First-principles data

[rVV10] L12 AgCu3: N(E) within ~0.2 eV of EF = 0.282 states/eV per atom